Calculated properties

Ag₂HgGeSe₃S (space group Cm)
functional: hybrid DFT (HSE06)
computed direct band gap: 0.83 eV
computed band gap with SOC: 0.80 eV

Hg₃TeSe₂ (space group Cc)
functional: hybrid DFT (HSE06)
computed band gap: 0.0 eV

β-silver gallium oxide, start: r²SCAN, carriers: electrons
functional: G0W0 from r2SCAN, with spin-orbit coupling where it matters, averaged at 300 K, over all directions
⟨me*⟩ (G₀W₀): 0.26 mₑ

Cr₂Mn₃Ga (space group P4/mmm)
functional: DFT (r2SCAN)
volume: 14 Å³ per atom

La₆CoPb₂ (space group Fm3̄m)
functional: DFT (r2SCAN)
computed band gap: 0.0 eV

PbSn(BO₃)₂ (space group R3̄)
functional: DFT (r2SCAN)
shear elastic modulus: 50 GPa
Young's modulus E: 133 GPa

ScPtAl (space group Pnma)
functional: DFT (r2SCAN)
ρ: 8.47 g/cm^3
energy above the convex hull of competing phases: -94 meV per atom
atomisation energy per atom: 5.67 eV per atom
electronic DOS g(EF): 0.43 per eV per atom

YZnAsO (space group P4/nmm)
functional: r2SCAN+rVV10
shear elastic modulus: 43 GPa
Young's modulus E: 110 GPa

Mg₂Rh₃Si (space group Cmmm)
functional: DFT (r2SCAN)
ΔHf: -0.8 eV per atom

MgIrSn (space group Pnma)
functional: DFT (r2SCAN)
magnetic moment: 0.0 μB per atom

Fe₅Ga₂Ge (space group I4/mmm)
functional: DFT (r2SCAN)
shear elastic modulus: 65 GPa
Young's modulus E: 169 GPa

MgCdZn2Te4 (space group I-42m)
functional: HSE06+D3
magnetic moment: 0.0 μB per atom

Gd₂Co₇B₃ (space group P6/mmm), (101̄0) facet
functional: DFT (r2SCAN)
surface energy γ: 2.3 J m⁻²

strontium tetraborate (space group Pmn2₁), (110) facet
functional: DFT (r2SCAN)
surface energy γ: 1.1 J m⁻²

Sc₅SiTe₄ (space group R3̄m)
functional: DFT-PBEsol
K0: 72 GPa

titanium orthosilicate (space group F4̄3m), Nᵢ center
functional: DFT (r2SCAN)
difference in total cell magnetic moment (with minus without one interstitial N atom): 1 Bohr magnetons